DFT results

formula & symmetry & case & functional & remark & result \\
\hline
Si$_{3}$H$_{8}$ adsorbate on the Si termination of NbSi$_{2}$(10-12) with an existing N(CH$_{3}$)$_{2}$ adlayer (3.9 N(CH$_{3}$)$_{2}$ nm⁻²) & - & in-plane cell area 1.53 nm² & r²SCAN+rVV10//rev-vdW-DF2 & the same calculation in rev-vdW-DF2 missed its lab check on clean surfaces; an adsorbed state may be short-lived; it may split as it lands & adsorption energy (negative if bound) -0.44 eV \\
amorphous In-Ga-Zn oxide (In:Ga:Zn = 3:1:1) & - & O atom (bonded to 2 In and 1 Ga; 3.19 Å from the defect) at an O vacancy holding two H (charge +2; as one H on metal and a hydroxyl; the missing O was bonded to 3 In and 1 Zn; nearest metals In at 2.1 Å, In at 2.2 Å, Zn at 2.7 Å, In at 2.7 Å and Zn at 2.9 Å) & HSE06 on r²SCAN geometries & such values missed their lab check; a learned potential made the glass & quadrupole coupling C_Q of ¹⁷O 5.68 MHz \\
alpha-quartz SiO2 & P3221 & Ge on Si's site next to interstitial H, net spin 1 μB at charge 0 and 0 μB at charge -1 & HISS & it has rearranged away from the named sites; one charge is never the lowest (negative U); such values missed their lab check & vertical emission energy if radiative (electron capture at charge 0) 1.70 eV; vertical photoionization energy (electron release from charge -1) 5.39 eV; vertical emission energy if radiative (hole capture at charge -1) 3.58 eV; vertical photoionization energy (hole release from charge 0) 7.28 eV \\
aqueous [TaOF2(OH)2(H2O)]⁻ & - & octahedral, singlet & B3LYP-D4/C-PCM with 12 explicit outer waters & - & mean bond length from Ta to F 1.994 Å; mean bond length from Ta to oxo 1.792 Å; mean bond length from Ta to hydroxide 1.990 Å; mean bond length from Ta to water 2.321 Å; number of hydrogen bonds donated to the outer waters 4; number of hydrogen bonds accepted from the outer waters 6 \\
bixbyite indium oxide & - & Al-N pair (Al$_{In}$–N$_{O}$), charge 0, spin 1/2, on the In site with 6 O at a mean 2.18 Å, about C1 symmetry, nucleus: Al with 5 O at 1.96 to 2.02 Å and 1 N at 2.01 Å, part of the defect, 2.01 Å from the atom with the most spin & DD-PBE0 on HSE06 geometries & the isotropic part lacks core polarization & isotropic ²⁷Al hyperfine coupling a -26.4 MHz; axial ²⁷Al hyperfine coupling b (A∥ = a + 2b) 0.61 MHz \\
FeSi$_{2}$ (iron disilicide) & P4/mmm & random vacancies on the Si sublattice, 6.2 per 100 lattice sites, i.e. 9% of the Si sublattice, ferromagnetic initialization, static lattice, directionally averaged & r²SCAN + Kubo-Greenwood on PBEsol geometries & the host has few or slow carriers, so it may be off severalfold; some moments ended antiparallel, which may not be the lowest order; not fully relaxed; this functional tends to overestimate metals' moments & residual resistivity of one spin channel alone (spin parallel to the starting moments) 270 μΩ cm; residual resistivity of one spin channel alone (spin antiparallel to the starting moments) 400 μΩ cm \\
BAs (boron arsenide) & F-43m & carbon on a boron site at a coherent twin boundary (CTB) on (111), rotation-type twin, net charge +1, vs. the equivalent bulk site on whichever side of the polar fault is lower in energy & r²SCAN (VASP) & not checked against measurements; uncertain by about 0.005 eV from the potential step across the fault & site energy (1.1 Å from the fault's middle towards the anion face, in hexagonal stacking) 0.009 eV; site energy (1.7 Å from the fault's middle towards the cation face, in cubic stacking) 0.047 eV; site energy (3.8 Å from the fault's middle towards the anion face, in cubic stacking) 0.011 eV; site energy (4.5 Å from the fault's middle towards the cation face, in cubic stacking) 0.023 eV; site energy (6.6 Å from the fault's middle towards the anion face, in cubic stacking) 0.003 eV \\
sapphire (alumina) & - & Zn-Zn pair (Zn$_{Al}$–Zn$_{Al}$), ground-state configuration in each charge state & HSEsol & the supercell may bias an open shell's anisotropy; not checked against measurements & lowest principal value of the elastic dipole (positive if it expands the crystal) (charge -1, Fermi level at the valence band top) 7.5 eV; middle principal value of the elastic dipole (positive if it expands the crystal) (charge -1, Fermi level at the valence band top) 17.5 eV; highest principal value of the elastic dipole (positive if it expands the crystal) (charge -1, Fermi level at the valence band top) 21.3 eV \\